* Fe2BP3O12 [P63/m]: r2SCAN+rVV10 (remark: in its own antiferromagnetic order) net moment 0.00 μB/atom
* Ca(OH)2 [P-3m1]: BEEF-vdW energy of formation -1.90 eV/atom; vs measured: formation enthalpy -235.8 kcal/mol (portlandite, 298 K)